Calculations on the (101̄1) face of MoN (No. 194) (top layer Mo, then Mo and N) with DFT (r2SCAN) yield a work function of 4.4 eV. As measured, MoN (phase not stated) has a work function of 5.33 eV (capacitor top electrode material).
Calculations on the (0001) face of Ti₃Ru₄Zn (No. 166) (top layer Ru, then Ti) with DFT (r2SCAN) yield a work function of 4.0 eV.